{"compound": "CuC4N3", "space_group": "P21", "method": "r2SCAN+D4", "D_calc [g/cc]": 2.26, "decomposition energy (negative if stable) [meV per atom]": 474}
{"compound": "YbRu2SiP", "space_group": "I4mm", "method": "DFT-r2SCAN", "D_calc [g/cc]": 9.04, "decomposition energy (negative if stable) [meV per atom]": -48, "atomisation energy per atom [eV/atom]": 5.56, "electronic density of states at the Fermi level N(EF) [per eV per atom]": 0.77}
{"compound": "Ho5Mg3P5S2", "space_group": "P3m1", "method": "DFT-r2SCAN", "remark": "4f moments left out", "net magnetic moment μ [μ_B/atom]": 0.00}
{"compound": "ZrNbSe", "space_group": "P4/nmm", "method": "DFT-r2SCAN", "formation energy [eV/atom]": -0.95}